CaO (space group #194) was studied in DFT (r2SCAN), where its crystal density equals 3.37 g/cm3 and its energy above the convex hull of competing phases equals 85 meV atom⁻¹. When CaO (Fm-3m) is measured, the density is 3.32 g/cm³ (293 K, approximate). Within hybrid DFT (HSE06), CsHS (space group P4/nmm) is found to have a theoretical energy band gap of 4.0 eV.